Simulation summary

We ran PBEsol on a (100) slab of titanium niobium sulfide (TiNbS4) (Cmmm, #65) (12.5 Å thick film) and found that its E_vac − EF is 5.35 eV.